formula, symmetry, system, functional, input band gap at the HSE06 level [eV]
orthorhombic Ra3GaN3, Pnma, "temperature: 900, bands: hse06, carriers: electrons, doping: 19", r2SCAN's bands fitted to HSE06's (without spin-orbit coupling), 1.03
rhombohedral ordered Sn0.5Ge0.5Te, R3m, "temperature: 300, bands: hse06, carriers: electrons, doping: 19", r2SCAN's bands fitted to HSE06's (without spin-orbit coupling), 0.56
Os2HfSi, Fm-3m, "temperature: 900, bands: hse06, carriers: holes, doping: 19", r2SCAN's bands fitted to HSE06's (without spin-orbit coupling), 1.12